DFT results

Within r2SCAN, tetragonal PdCsF₄ (P4/mbm) is found to have a calculated minimum direct band gap of 0.84 eV. Within r²SCAN+U, triclinic Ni₃AsO₆ (P1) is found to have a cell volume per atom of 9.5 Å3/atom.